Computed values

formula & symmetry & system & theory & computed Eg^dir [eV] \\
\hline
TiSiC₂ & P6₃mc & (0001) biaxial strain, ε = +2% & HSE06 hybrid DFT & 1.898 \\